GaIn₄As₂Sb₃ (space group I4̄m2), uniaxial [100] strain of +2% by PBEsol -> atomic volume 31.0 Å³ per atom
C₂CuN₂Se₂ (space group P2₁/c), same cell size and shape as C₂HgN₂Se₂ by r2SCAN+D3(BJ) -> near-Fermi-level density of states (DOS, window half-width ≈ 0.4 eV) 0.307 states/eV per atom, spin polarisation of the electronic states near the Fermi level -45.07 %, maximum site-projected spin moment 0.332 Bohr magnetons
Ni₇Ga (space group I4/mmm) by MACE-MPA-0 (machine-learned potential) (remark: without LO-TO splitting) -> maximum zone-center phonon frequency (no LO-TO splitting) 257 1/cm
Mn6S4SeTe (space group Cm), +1% uniaxial strain along [001] by r2SCAN (remark: not the ground state) -> total magnetic moment per atom 2.50 μB/atom
C-type lutetium pyrosilicate, sheared by +1.12% between the [001] and [010] axes by r2SCAN+rVV10+SOC -> harmonic mean of the directional hole effective masses 3.116 m_0, elastic strain energy 0.380 meV/atom, shearing stress 0.875 GPa
TiFe₃Ga₂ (space group P4/mmm) by r2SCAN (remark: doubtful: it relaxed to a cell whose proportions differ from the given one's by over 8%) -> total magnetic moment per atom 0.95 μB/atom
Y3GaO (space group Pm-3m) by r2SCAN -> B0 91 GPa
Sn₇SiC₄ (space group P3m1) by HSE12 -> near-Fermi-level density of states (DOS, window half-width ≈ 0.4 eV) 0.220 states/eV per atom